AuAsTe₄ (space group C2/m), +1.5% [100] uniaxial strain; DFT-PBEsol; maximum distance from Au to its first-shell neighbors 2.844 angstrom; average transverse strain -0.582 %
Au₂MgF₈ (space group C2/m), biaxial ε_∥ = -1.5%, (001) plane; r²SCAN+D3(BJ); maximum distance from Au to its first-shell neighbors 1.944 angstrom; lattice strain perpendicular to the (001) planes 0.841 %